Within DFT (r2SCAN), Tb2Ta3Si4 (terbium tantalum silicide) (P2_1/c) is found to have a G-modulus of 107 GPa and a Young's modulus E of 262 GPa.
MgZr8 (Cmcm) was studied in DFT-PBEsol, where its magnetic moment per atom equals 0.00 μ_B/atom.
Within DFT-PBEsol, intermetallic HfAu2 (I4/mmm) is found to have a magnetic moment per atom of 0.00 μ_B/atom.
Within DFT (r2SCAN), TlBO2 (P41) is found to have a magnetic moment per atom of 0.00 μ_B/atom.